| formula | symmetry | system | method | remark | result |
|---|---|---|---|---|---|
| Zr₃Nb₂MoN₆ | P-6m2 | neutral molybdenum vacancy defect (Vac_Mo), 48 atoms/cell | DFT-r2SCAN | - | average outward relaxation of the first-neighbor shell around the defect 0.091 Å; max. displacement of host atoms 0.116 Å |
| CrFe₂GaC | P4/mmm | neutral gallium on the iron site (Ga_Fe), 30 atoms/cell | DFT-r2SCAN | - | average outward relaxation of the first-neighbor shell around the defect 0.054 Å; max. displacement of host atoms 0.117 Å |
| Mg₂Cr₃GaS₈ | R-3m | neutral magnesium on the chromium site (Mg_Cr), 28 atoms/cell | DFT-r2SCAN | not the ground state | average outward relaxation of the first-neighbor shell around the defect 0.108 Å; max. displacement of host atoms 0.120 Å |
| MgPb₅S₂Se₄ | P-1 | neutral selenium on the lead site (Se_Pb) (next to 2 S and 4 Se), 36 atoms/cell | DFT-PBEsol | - | average outward relaxation of the first-neighbor shell around the defect -0.005 Å; max. displacement of host atoms 0.318 Å |
| Ga6AlAs4Sb3 | Cm | neutral As vacancy (site 3 of 4), 42-atom cell | DFT-r2SCAN | - | average outward relaxation of the first-neighbor shell around the defect -0.194 Å; max. displacement of host atoms 0.562 Å |
| Zr₅TiZn₆ | Cmmm | neutral zinc vacancy defect (Vac_Zn) (next to 1 Ti, 6 Zn and 7 Zr), 36 atoms/cell | DFT-r2SCAN | doubtful: the result may have an error that comes from the set-up or the analysis | average outward relaxation of the first-neighbor shell around the defect -0.040 Å |
| Cs₂SrCdAs₂ | P-4m2 | neutral arsenic on the cadmium site (As_Cd), 48 atoms/cell | DFT-HSE06 | - | average outward relaxation of the first-neighbor shell around the defect 0.195 Å; max. displacement of host atoms 0.563 Å |
| K₂TlInO₄ | P2/m | neutral indium on the thallium site (In_Tl), 32 atoms/cell | DFT-r2SCAN | - | average outward relaxation of the first-neighbor shell around the defect -0.079 Å; max. displacement of host atoms 0.082 Å |
| Fe₅Al₂ | R-3m | neutral iron vacancy defect (Vac_Fe) (site 2 of 3), 28 atoms/cell | DFT-r2SCAN | - | average outward relaxation of the first-neighbor shell around the defect -0.034 Å; max. displacement of host atoms 0.161 Å |
| LaAuSTe | Pbcm | neutral gold vacancy defect (Vac_Au), 32 atoms/cell | DFT-r2SCAN | - | average outward relaxation of the first-neighbor shell around the defect -0.136 Å; max. displacement of host atoms 0.252 Å |
| Zr3Mn2Au | P4/mmm | neutral Mn-on-Zr antisite (13-fold site), 24-atom cell | DFT-r2SCAN | - | average outward relaxation of the first-neighbor shell around the defect -0.054 Å; max. displacement of host atoms 0.426 Å |
| LaPd₄Ag₂ | I4/mmm | neutral lanthanum vacancy defect (Vac_La), 28 atoms/cell | DFT-r2SCAN | - | average outward relaxation of the first-neighbor shell around the defect -0.362 Å; max. displacement of host atoms 0.362 Å |
| HfZr2TaSe8 | P2/m | neutral Se vacancy (site 2 of 4), 24-atom cell | rVV10 | - | average outward relaxation of the first-neighbor shell around the defect 0.343 Å; max. displacement of host atoms 0.488 Å |
| Ag₄Al₃ | R3 | neutral silver on the aluminum site (Ag_Al), 28 atoms/cell | DFT-r2SCAN | - | average outward relaxation of the first-neighbor shell around the defect 0.019 Å; max. displacement of host atoms 0.091 Å |
| SiP | P-3m1 | neutral P vacancy, 36-atom cell | r2SCAN+D3(BJ) | - | average outward relaxation of the first-neighbor shell around the defect -0.124 Å; max. displacement of host atoms 0.145 Å |
| HgGaAlS3Se | P1 | neutral Ga vacancy, 35-atom cell | DFT-r2SCAN | - | average outward relaxation of the first-neighbor shell around the defect 0.073 Å; max. displacement of host atoms 0.873 Å |
| NbW₂MoCo₈ | P3m1 | neutral tungsten vacancy defect (Vac_W) (next to 12 Co, 1 Mo and 3 W), 36 atoms/cell | DFT-r2SCAN | doubtful: the cells may be in different spin or electronic states, so their differences needn't come from the stated change | average outward relaxation of the first-neighbor shell around the defect -0.028 Å; max. displacement of host atoms 0.104 Å |
| Sr₃Ca₄ | I4/mmm | neutral strontium vacancy defect (Vac_Sr) (next to 6 Ca and 8 Sr), 35 atoms/cell | DFT-r2SCAN | - | average outward relaxation of the first-neighbor shell around the defect -0.078 Å; max. displacement of host atoms 0.364 Å |
| AuAgBiSe₃ | P2₁/m | neutral silver vacancy defect (Vac_Ag), 24 atoms/cell | DFT-r2SCAN | doubtful: the cells may differ in a second way, such as a distortion that only some of them made, so their differences needn't come from the stated change | average outward relaxation of the first-neighbor shell around the defect 0.237 Å; max. displacement of host atoms 1.049 Å |
| Hf₂Mo₄CN₅ | C2 | neutral hafnium vacancy defect (Vac_Hf), 36 atoms/cell | DFT-r2SCAN | - | average outward relaxation of the first-neighbor shell around the defect 0.056 Å; max. displacement of host atoms 0.246 Å |
| Sn₄Ge₂S₃Te₃ | Pm | neutral tin on the tellurium site (Sn_Te) (next to 6 Sn), 24 atoms/cell | DFT-r2SCAN | - | average outward relaxation of the first-neighbor shell around the defect -0.111 Å; max. displacement of host atoms 0.313 Å |
| SnGe14C | P3m1 | neutral Ge vacancy (site 13 of 14), 48-atom cell | DFT-r2SCAN | - | average outward relaxation of the first-neighbor shell around the defect 0.540 Å; max. displacement of host atoms 1.118 Å |
| V₃S₅ | P1 | neutral sulfur vacancy defect (Va_S) (site 1 of 10), 32 atoms/cell | DFT-r2SCAN | doubtful | average outward relaxation of the first-neighbor shell around the defect 0.173 Å; max. displacement of host atoms 0.258 Å |
| MoFeNi₁₄ | P4/mmm | neutral nickel vacancy defect (Vac_Ni) (site 5 of 5), 32 atoms/cell | DFT-PBEsol | - | average outward relaxation of the first-neighbor shell around the defect -0.030 Å; max. displacement of host atoms 0.090 Å |